compound  case  method  remark  ⁷¹Ga quadrupolar coupling constant C_Q [MHz]  electric field gradient asymmetry parameter
amorphous phase of InGaZnO4 (270 K/ps quench)  Ga atom (bonded to 4 O at 1.79 to 1.90 Å), defect-free, melt-quenched sample 3  DFT-r2SCAN  such values missed their lab check; a learned potential made the glass; the sign means little, as η is near 1  -17.1  0.94